DFT results

We ran RPBE//r2SCAN+rVV10 on the reaction N-H* + ZrCl4 → N-ZrCl3* + HCl (first ligand exchange) on α-cristobalite SiO2(101) with 4.9 NH2 per nm² (1.63 nm² cell) (remark: r2SCAN+rVV10 missed its lab check on barriers; the surface is metastable, as it has a lower form) and found that its intrinsic activation energy (adsorbed state to transition state) is 1.11 eV, its saddle-point energy relative to the reactant asymptote is 1.07 eV, its back-reaction barrier from the surface-bound products is 0.16 eV and its overall barrier height including desorption, max(Ej − Ei) over all states i and later states j is 1.11 eV. When the reaction O-H* + SiH2(NEt2)2 → O-SiH2(NEt2)* + HNEt2 (first ligand exchange) on 2×1-reconstructed Si(100) with OH and H sharing each dimer and no alternation of the OH side along the row (surface cell area 1.18 nm²) is calculated with ωB97M-V//r2SCAN+rVV10 (remark: r2SCAN+rVV10 missed its lab check on barriers; crowded by its periodic images), the ΔE‡ (from the adsorbed state) is 0.30 eV, the ΔETS with reactants at infinite separation as reference is -0.58 eV and the reverse barrier height with respect to the products in their adsorbed state is 0.87 eV.